First-principles data

## BaSn2Ge2 (space group I4/mmm), (100)-oriented surface, 4.9 Å film
r2SCAN results
WF: 3.54 eV

## Ba2Rh (space group P-3m1), (11-20) surface, 8.8 Å film
HISS results
WF: 2.35 eV

## Ti5Ru3 (space group P4/mmm), (110)-oriented surface, 10.8 Å film
r2SCAN results
WF: 4.38 eV

## Ba2GaSn6 (space group Fm-3m), (110)-oriented surface, 14.4 Å film
HSEsol results
WF: 3.45 eV

## YHfPt4Ga2 (space group P-6m2), (11-20)-oriented surface, 10.7 Å film
HISS results
WF: 4.31 eV

## Ti3Ru (space group P4/mmm), (110)-oriented surface, 8.6 Å film
HSE06 results
WF: 4.09 eV

## MnAl2 (space group Fddd), (010)-oriented surface, 3.9 Å film
HSE06 results
remark: doubtful
WF: 4.68 eV

## La2PdO2 (space group I4/mmm), (101)-oriented surface, 11.3 Å film
LDA results
WF: 2.36 eV

## YFe2GeP (space group I4mm), (100)-oriented surface, 5.8 Å film
r2SCAN results
remark: doubtful
WF: 3.94 eV

## CaRuSn, (100) film, about 9 Å thick (on the ordered crystal's own axes)
r2SCAN results
WF: 3.62 eV

## SrIn5 (space group P6/mmm), (10-10) surface, 17.9 Å film
HSEsol results
WF: 4.09 eV

## Ir5InGa4 (space group P4/mmm), (110)-oriented surface, 6.3 Å film
r2SCAN results
WF: 4.94 eV

## IrCo (space group P-3m1), (10-10)-oriented surface, 6.9 Å film
HSE06 results
WF: 5.03 eV

## AuAg4 (space group I4/m), (110)-oriented surface, 9.1 Å film
WC results
WF: 4.28 eV

## Ta5Mo4Ni (space group P4/mmm), (110)-oriented surface, 6.8 Å film
BEEF-vdW results
WF: 4.91 eV

## RhAl3 (space group P63/mmc), (0001)-oriented surface, 15.5 Å film
BLYP results
WF: 3.68 eV

## Pt3TeS4Se, substitutional P on the S site (P(S)) (site 1 of 2) in a sheet, 1 in 16
PBEsol results
remark: doubtful
WF: 4.96 eV

## Hf2NiC (space group Cmcm), (110) surface, 9.8 Å film
r2SCAN results
WF: 3.32 eV

## CuZn8 (space group I4/mmm), (100)-oriented surface, 8.0 Å film
PBEsol results
WF: 4.29 eV

## VPd (space group P4/mmm), (110)-oriented surface, 7.5 Å film
PBEsol results
WF: 4.45 eV

## La2NiAgZn (space group P21/m), (010)-oriented surface, 4.5 Å film
PBEsol results
WF: 3.06 eV

## Ta5Fe (space group P4/mmm), (110)-oriented surface, 4.5 Å film
r2SCAN results
remark: doubtful
WF: 4.52 eV

## La3Au2Si4 (space group C2/m), (010)-oriented surface, 8.5 Å film
BEEF-vdW results
WF: 3.66 eV

## TaTi4C5 (space group I4/m), (001)-oriented surface, 6.5 Å film
PBEsol results
WF: 4.11 eV

## Sn2Se3Te (space group Pm), sheet, 2 layers
optB88-vdW results
remark: doubtful
WF: 5.76 eV

## AgCu5 (space group Cmmm), (010)-oriented surface, 5.5 Å film
LDA results
WF: 4.77 eV

## Co2AuCu3Sn6 (space group P312), (11-20)-oriented surface, 7.0 Å film
LDA results
WF: 4.40 eV

## CaRuAsF (space group P4/nmm), (100)-oriented surface, 8.1 Å film
vdW-DF3-opt1 results
WF: 3.99 eV

## BiSO (space group I4/mmm), (100) surface, 5.9 Å film
r²SCAN+D3(BJ)-ATM results
WF: 4.19 eV

## LaRuGe (space group P4/nmm), (100)-oriented surface, 17.2 Å film
PBEsol results
WF: 3.35 eV

## Hf5Ru4Zn (space group P4/mmm), (101)-oriented surface, 12.6 Å film
HSE06 results
WF: 3.67 eV

## CrPd4 (space group I4/m), (001)-oriented surface, 3.9 Å film
PBEsol results
remark: not the ground state
WF: 4.98 eV